L10 FeNi, vanadium replacing Fe, 1/16 substitution; PET-OMat-S (machine-learned potential); substitution energy: -0.31 eV
TaSrNO2 [Ima2]; DFT-PBEsol; V/N: 13.0 Å³/atom
Sr2RhZn [R3m], neutral Zn vacancy, 28-atom cell, from the pure elements; MS-B86bl (remark: doubtful: it includes the strain energy of another functional's geometry); energy of formation: 1.46 eV
NbRbI6 [R-3]; PET-OMAD-S (machine-learned potential); ΔE_f: -0.85 eV/atom
CsTl3Cd2Ti2O8 [P-4]; DFT-PBEsol; computed E_g: 2.29 eV
Zn2MgF6 [P-31m]; SevenNet-0 (machine-learned potential); Voigt–Reuss–Hill shear modulus: 38.35 GPa; Hill-averaged Young's modulus: 100.9 GPa; elastic stiffness c11: 148.9 GPa; elastic stiffness c12: 77.98 GPa; elastic stiffness c13: 68.43 GPa; elastic stiffness c33: 109.7 GPa
ZnSr2Sb2 [Ibam]; DFT-PBEsol; density of states N(E) averaged over approximately E_F ± 0.4 eV: 0.115 states/eV per atom
ordered Mg0.5Cd0.5S(100) slab [P-4m2], 14.2 Å thick film; HLE17; electron affinity χ: 4.47 eV
MoNa2F6 [P-31m], F_{i}×, periodic cell with 27 atoms; DFT-HSE06 (remark: doubtful); computed maximum bandgap in the neighbourhood of the Fermi energy: 2.468 eV; computed gap between the highest occupied and lowest unoccupied levels: 1.228 eV; total spin magnetic moment of the cell: 3 μ_B; highest spin magnetic moment among all atomic sites: 1.734 μ_B
Ni2WTiSi2(010) slab [P2_1/m], 7.2 Å thick film; DFT (LDA); density of states N(E) averaged over approximately E_F ± 0.2 eV: 0.899 states/eV per atom
PtRhYSi2 [P4/nmm]; DFT-r2SCAN; lattice constant a: 4.110 angstrom; lattice parameter c: 9.905 angstrom
NiZr3Hf3Sb2 [P31m], Ni_{Hf}×, periodic cell with 27 atoms; MS-B86bl; density of states N(E) averaged over approximately E_F ± 0.4 eV: 0.701 states/eV per atom
Ga2IrZr5 [I4/mmm]; DFT-PBEsol; density of states N(E) averaged over approximately E_F ± 0.4 eV: 0.848 states/eV per atom
Hf4ZrC4N [R3m], neutral N interstitial, 40-atom cell; r²SCAN+SOC; density of states N(E) averaged over approximately E_F ± 0.4 eV: 0.136 states/eV per atom
CoMg3F8 [C2/m]; DFT (LDA); net spin moment: 0.25 μ_B/atom
SrSeO3(001) slab [P2_1/m], 18.7 Å thick film; PBEsol+D3(BJ); ionisation energy: 5.62 eV
SnAuNiSb [P3m1]; MACE-MPA-0 (machine-learned potential); bulk modulus K: 88 GPa
SnHfSSe3 [Pm], nanosheet, 1-layer-thick film; DFT (LDA); density of states N(E) averaged over approximately E_F ± 0.2 eV: 0.204 states/eV per atom
NiPd2Pt2Fe4, (100)-oriented slab, thickness ≈ 11 Å, indices referred to the ordered cell, Mn substituted for the outermost Pd; DFT-HSE06; net spin moment: 2.11 μ_B/atom
ordered YSc0.5Ga0.5N2(010) slab [C2/m], 4.9 Å thick film; r²SCAN+D3(BJ); computed E_g: 0.00 eV
ordered Sc0.5In0.5N(11-20) slab [P3m1], 3.6 Å thick film; N12; electron affinity χ: 2.79 eV
Sr2BaS3 [Immm], O_{S} (site 1 of 2), 1/15 substitution; SevenNet-0 (machine-learned potential); substitution energy: -0.36 eV
AlTaSeS3 [C2/m]; rev-vdW-DF2; ΔE_f: -0.99 eV/atom
AlGaScN3 [Cmc2_1], Mg_{Sc}, 1/4 substitution; DFT-r2SCAN (remark: doubtful); total spin magnetic moment of the cell: 0.875 μ_B; highest spin magnetic moment among all atomic sites: 0.215 μ_B